Computed values

[DFT (r2SCAN)] YBiGeO5 (Pbca): computed minimum direct band gap = 4.13 eV, computed energy gap including spin-orbit interaction = 3.74 eV
[hybrid DFT (HSE06)] MgAl2Te4 (R-3m): computed minimum direct band gap = 1.46 eV, computed energy gap including spin-orbit interaction = 1.15 eV, computed direct band gap with SOC = 1.17 eV